First-principles data

formula & system & theory & remark & activation energy from the adsorbed state [eV] & barrier height measured from the separated reactants [eV] & reverse barrier, transition-state energy minus that of an intermediate [eV] & effective barrier with desorption included (largest climb from any state to a later one along the reaction path) [eV] \\
\hline
(101) surface of α-cristobalite SiO2 with 4.9 Q³ silanols per nm² & reaction Ta-O-H* + SiCl4 → Ta-O-SiCl3* + HCl (next cycle's ligand exchange; following O-H* + TaCl5 → O-TaCl4* + HCl and then O-TaCl4* + H2O → O-TaCl3(OH)* + HCl and then O-TaCl3(OH)* + H2O → O-TaCl2(OH)2* + HCl and then O-TaCl2(OH)2* + H2O → O-TaCl(OH)3* + HCl and then O-TaCl(OH)3* + H2O → O-Ta(OH)4* + HCl; the grafted Ta is bonded to one O and one OH of the surface), computational cell spanning 1.63 nm^2 & HSE06-D3(BJ)//r²SCAN+rVV10 & r2SCAN+rVV10 missed its lab check on barriers & 0.60 & -0.05 & 1.30 & 0.87 \\